Calculated properties

trigonal Al2AsSb (P3m1, trigonal), at 2 GPa; TASK; computed direct band gap: 1.706 eV
MgBeGe2P4 (I-4), on the lattice of MgBeSn2P4; WC; computed direct band gap: 0.952 eV
rhombohedral PbIn2CaCl6 (R3, rhombohedral); HLE17; computed direct band gap: 4.280 eV
orthorhombic GaSc2YN4 (Pmmm, orthorhombic); hybrid DFT (HSE06); computed direct band gap: 1.606 eV
rhombohedral ZnK4P2 (R-3m, rhombohedral); PBEsol+D3(BJ); computed direct band gap: 1.233 eV
trigonal PtSnS4 (P-3m1, trigonal), +4.5% uniaxial strain along [1-100], other dimensions held; DFT (LDA); computed direct band gap: 1.220 eV
rhombohedral SnBaF6 (R-3m, rhombohedral), +2% uniaxial strain along [11-20]; DFT (LDA); computed direct band gap: 4.965 eV
orthorhombic GaInPAs (Pmm2, orthorhombic), -1.2% uniaxial strain along [001]; hybrid DFT (HSE06); computed direct band gap: 1.169 eV
monoclinic ZnCu2GeS3Te (Cm, monoclinic), +3% shear strain between [001] and [010]; HISS+SOC; computed direct band gap: 1.728 eV; strain energy: 2.279 meV atom⁻¹; τ_shear: 1.181 GPa
monoclinic Au2N2C2SO (Pm, monoclinic), +3% biaxial strain in the (001) plane, other dimensions held; HSE06+D3; computed direct band gap: 3.382 eV
orthorhombic GaRhS (Pmn21, orthorhombic), +1% uniaxial strain along [010]; optB86b-vdW; computed direct band gap: 0.597 eV
rhombohedral Mg5HgCdS7 (R3m, rhombohedral); hybrid DFT (HSE06); computed direct band gap: 2.303 eV